amorphous gallium-zinc oxide (2:1 Ga:Zn), Ga atom (bonded to 4 O; 3.99 Å from the defect) at an O vacancy holding two H (charge 0; as two H on metals; the missing O was bonded to 2 Ga and 2 Zn; nearest metals Zn at 1.7 Å, Ga at 2.0 Å, Ga at 2.2 Å, Zn at 2.4 Å and Zn at 3.5 Å); r2SCAN (remark: not checked against measurements; a learned potential made the glass; with the core hole its sign may differ); initial-state Ga 1s binding-energy shift (relative to its element's mean in the defect-free film): 0.22 eV; initial-state Ga 1s binding-energy shift (relative to the same atom without the defect): -0.06 eV
zircon (O₄SiZr), interstitial Ru atom; DD-RSH-CAM; distance from the Ru atom to its nearest neighbour, O (charge -2): 2.04 Å; distance from the Ru atom to its nearest neighbour, O (charge -3): 2.04 Å; distance from the Ru atom to its nearest neighbour, O (charge -4): 2.11 Å
N₂OSi₂ (Cmc2₁), sinoite-type structure with c < b < a, uniaxial tensile loading along [100], all other stress components relaxed to zero; RPBE; true tensile stress (at 1% tensile strain): 2.76 GPa; true tensile stress (at 2.5% tensile strain): 6.93 GPa; true tensile stress (at 5% tensile strain): 13.8 GPa; true tensile stress (at 7.5% tensile strain): 20.7 GPa; true tensile stress (at 10% tensile strain): 27.3 GPa; true tensile stress (at 12.5% tensile strain): 33.6 GPa
the reaction Rh(EtCp)(cod)* → Rh(EtCp)* + cod* on Rh(111) precovered with 5.7 CO per nm², 1.57 nm² cell, cod: 1,5-cyclooctadiene; harmonic transition-state theory on rev-vdW-DF2 (remark: this method missed its lab check on clean surfaces' barriers; the barrier may be too high, as the path starts above the reactants' lowest state; any barrier to entering the layer is left out; DFT didn't follow the whole path; may be too fast, as any rise to the separated fragments isn't counted); log10 of the reaction probability per collision from the gas (300 °C, if the layer doesn't block it): -0.2
the aqueous cleavage of the Ti-O bond of Ti(OH)F2-OTi(OH)3 (a cluster model of TiO2) by HF, 3 further explicit waters, etchant at 1 mol/L, a path on which the metal first binds the new group; ωB97M-V/SMD//B3LYP-D4 (remark: this method missed its lab check; no saddle was found, so a constrained structure stands in for it; includes the metal's uptake of water; the metal may hold too few waters; forms with a further bridge, which can be much lower, were left out); electronic energy of the second transition state relative to the separated reactants (Ti-O breaks): -82.7 kJ/mol
monoclinic O₂Zr, N on the O site adjacent to C on the O site, charge +2, spin 1/2, on the O site with 3 Zr at a mean 2.09 Å and the O site with 3 Zr at a mean 2.09 Å, about C1 symmetry, nucleus: Zr with 5 O at 2.06 to 2.18 Å, 1 N at 2.28 Å and 1 C at 2.29 Å, 2.29 Å from the atom with the most spin; DD-PBE0 on HSE06 geometries (remark: hardly checked against measurements for such a metal; the orbital term is left out, and may be large; the isotropic part lacks core polarization); axial ⁹¹Zr hyperfine coupling b (A∥ = a + 2b): -16.5 MHz
a-Nb₂O₅, reaction Nb-O + CH3OH → Nb-OCH3 + H-O of one molecule with one Nb-O bond, one scissile bond of 2.05 Å selected for a low-lying transition state, with 6 O around the target Nb and 2 Nb around the leaving O, whose other bond is at 135° to it; transition-state theory on r2SCAN+rVV10 (remark: not checked against measurements; a learned potential made the glass; the attacked bond doesn't fully break; no tunnelling or back reaction); log10 of the prefactor in s⁻¹ (including the zero-point term, 25 °C): 14.7; log10 of the prefactor in s⁻¹ (including the zero-point term, 400 °C): 13.7; log10 of the prefactor in s⁻¹ (including the zero-point term, 900 °C): 13.3
elementary step SiH₃N(CH₃)₂* → SiH₂N(CH₃)₂* + H* on NiSi(111) (Ni/Si termination, N(CH₃)₂ precoverage 3.5 nm⁻²), slab cell with a surface area of 1.16 nm²; r2SCAN+rVV10//rev-vdW-DF2 (remark: the same calculation in rev-vdW-DF2 missed its lab check on clean surfaces' barriers; the barrier may be far too high, as the path may not begin at the reactant's lowest pose; getting through the layer probably has a higher barrier); energy of the transition state relative to the gas-phase reactant: -0.19 eV
interstitial O atom in the vicinity of the a-Al₂O₃/a-In₃GaZn₂O₈ interface, in a-In₃GaZn₂O₈ 2.4 Å from interface 1, nearest neighbours 2 Ga + 1 O when q = +2, 2 Ga + 1 Zn when q = -2; HSE06 (remark: one site in one model; a metastable level; the glass itself may hold the carrier; not converged with the cell's size; its depth differs with its charge; this method missed its lab check); transition level above valence band of amorphous In3GaZn2O8 (-1/-2): 0.92 eV; transition level below conduction band of amorphous In3GaZn2O8 (-1/-2): 1.34 eV; transition level above valence band of amorphous Al2O3 (-1/-2): 0.77 eV; transition level below conduction band of amorphous Al2O3 (-1/-2): 4.67 eV
(0001) face of beta-Si₃N₄ carrying 6.0 NH₂ and 6.0 NH groups per square nanometer, etch step (*N)2(*NH)SiH + HF(g) + H2O(g) → (*N)2SiHF···*NH2 + H2O(g) (HF adding across the Si-N back bond (to *NH), with H2O as the proton's relay), A_cell = 1.50 nm²; r2SCAN+rVV10 (remark: this method missed its lab check on barriers); activation barrier (from the adsorbed state): 1.06 eV; overall barrier (largest rise from any state to a later one, desorption included): 1.36 eV
tetragonal rutile O₂Sn, C on the O site, spin magnetic moments of 1 and 0 μB in charge states +3 and +2, respectively; DD-r2SCAN (remark: it has rearranged away from the named sites; the same atoms are lower as another defect); transition level above valence band (+3/+2): 2.54 eV; transition level below conduction band (+3/+2): 1.45 eV
otherwise H-covered Si(110), band of the symmetric Si-H stretch of SiH2 bonded to Cl and Si (one mode per cell) at the reacting site after the step SiH2Cl2(g) → SiH2Cl* + Cl* (at two bonded surface atoms (bare Si and bare Si)), 1.3 nm² cell; r2SCAN+rVV10 (remark: not checked against measurements; the product may have lower forms); infrared intensity (per cell, field normal to the surface): 1.6 km/mol
single O₂ molecule on suspended graphene with a two-atom vacancy surrounded by 4 N dopants substituting the rim carbons; rev-vdW-DF2 on r2SCAN+rVV10 geometries (remark: r2SCAN+rVV10 missed its lab check on the few such cases measured; the gas bonds to the opening on its way, and may stay there; the molecule splits and forms again on the way; the molecule can also react with the sheet; partly strain, at r2SCAN+rVV10's lattice constant); energy relative to the free gas (at the transition state for passing through): 2.25 eV; barrier to pass through the sheet from its physisorption well: 2.40 eV
α-quartz SiO₂(101̄0) at 7.6 vicinal silanol groups/nm², etch step (*O)3Si(OH) + HF(g) → (*O)2SiF(OH) + *OH (HF breaking the Si-O back bond), A_cell = 1.31 nm²; HSE06-D3(BJ)//r2SCAN+rVV10; calculated gap of the thin slab with its surface states (before the step): 7.54 eV; highest occupied level of the slab (before the step, relative to vacuum): -9.41 eV; lowest unoccupied level of the slab (before the step, relative to vacuum): -1.87 eV; calculated gap of the thin slab with its surface states (at the transition state): 7.29 eV; calculated gap of the thin slab with its surface states (with the products adsorbed): 7.40 eV
cubic O₃Y₂, O self-interstitial adjacent to Zr on the Y site, charge 0, spin 1/2, on the Y site with 6 O at a mean 2.28 Å, about C1 symmetry, nucleus: Zr with 7 O at 2.12 to 2.25 Å, part of the defect, 2.12 Å from the atom with the most spin; DD-PBE0 on HSE06 geometries (remark: this charge is never the stable one; the sign means little, as η is near 1); quadrupole coupling eQVzz/h of ⁹¹Zr: -17.3 MHz
elementary step CH₃OH* → CH₂OH* + H* at the Al/Ru-terminated (110) surface of RuAl; harmonic transition-state theory on r2SCAN+rVV10//rev-vdW-DF2 (remark: the same calculation in rev-vdW-DF2 missed its lab check on barriers; the slab's lower magnetic state isn't used); log10 of the forward rate constant in s⁻¹ (200 °C): 6.9; log10 of the forward rate constant in s⁻¹ (300 °C): 7.8; log10 of the forward rate constant in s⁻¹ (400 °C): 8.4; log10 of the backward rate constant in s⁻¹ (300 °C, per site at unit coverages): 4.0; log10 of the reaction probability per collision from the gas (300 °C): -1.6